{"formula": "RuCo3Ni3Zn", "sg": "Fmm2", "xc": "MACE-MPA-0 (machine-learned potential)", "formation energy per atom [eV per atom]": 0.0}
{"formula": "Mn3Rh2Se8", "sg": "C2/m", "xc": "r2SCAN+rVV10", "remark": "not the ground state; doubtful: it includes the strain energy of another functional's geometry", "formation energy per atom [eV per atom]": -0.6}
{"formula": "monoclinic LaTaO4", "sg": "P21/c", "xc": "DFT (PBEsol)", "formation energy per atom [eV per atom]": -3.3}
{"formula": "Ba8CaSe3Te6", "sg": "P31m", "xc": "HSE06 hybrid DFT", "formation energy per atom [eV per atom]": -2.1}
{"formula": "Mg4IrPdGe2", "sg": "P-6m2", "xc": "HSE06 hybrid DFT", "formation energy per atom [eV per atom]": -0.6}
{"formula": "RbMnP", "sg": "P4/nmm", "xc": "HSE06 hybrid DFT", "remark": "doubtful: it includes the strain energy of another functional's geometry", "formation energy per atom [eV per atom]": -0.2}
{"formula": "PdCu2Al", "sg": "F-43m", "xc": "TM", "remark": "doubtful: it includes the strain energy of another functional's geometry", "formation energy per atom [eV per atom]": -0.4}
{"formula": "CoPd2Ni", "sg": "R3m", "xc": "r2SCAN meta-GGA", "formation energy per atom [eV per atom]": 0.1}
{"formula": "NbCuTe2", "sg": "P21/m", "xc": "MACE-MPA-0 (machine-learned potential)", "formation energy per atom [eV per atom]": -0.3}
{"formula": "Rb2PuO2Br4", "sg": "C2/m", "xc": "DFT (PBEsol)", "formation energy per atom [eV per atom]": -2.0}
{"formula": "MgPtPdAl", "sg": "F-43m", "xc": "mBEEF", "remark": "doubtful: it includes the strain energy of another functional's geometry", "formation energy per atom [eV per atom]": -1.0}
{"formula": "YFe2BSi", "sg": "I4mm", "xc": "r2SCAN meta-GGA", "formation energy per atom [eV per atom]": -0.4}